near-interfacial In_i defect in an a-Al2O3/a-InGa3Zn2O8 stack, d = 4.9 Å from interface 2 into a-Al2O3, bonding: 5 O (q = +3), 2 O (q = +1)
functional: TASK
remark: one site in one model; includes a wider rearrangement of the stack; the defect moves or rebonds away from this site; the same calculation in HSE06 missed its lab check
E(+3/+1) − E_V, with E_V of amorphous InGa3Zn2O8: 2.27 eV